Calculated properties

formula  system  method  remark  QTAIM charge of the reacting O atom at the transition state [e]  QTAIM charge of the reacting Cl atom at the transition state [e]
amorphous HfO2 with 6.7 OH per nm²  reaction [C5H7O2]* + HfCpCl3 → Cl* + [C5H7O2]Hf(C5H5)Cl2* (HfCpCl3 = trichloro(cyclopentadienyl)hafnium) at a full inhibitor layer of acetylacetone (enol) (bound by Hacac + OH* → C5H7O2* + H2O; 3.3 per nm²), less one molecule per cell,, 1.19 nm² cell  r²SCAN+rVV10  an unconfirmed saddle; one patch of a glass that a learned potential made  -1.25  -0.63